Simulation summary

TASK run on O vacancy with added H near the amorphous Al2O3/amorphous SiO2 interface, 1.2 angstroms inside the Al2O3 (amorphous) from interface 1 (remark: one site in one model; shallow levels aren't counted; the passivant doesn't stay bonded at the defect; includes a wider rearrangement of the stack) finished: stable charge state q at EF = EV (amorphous Al2O3) = 3 e, thermodynamically stable charge state for EF at the a-Al2O3 CBM = -1 e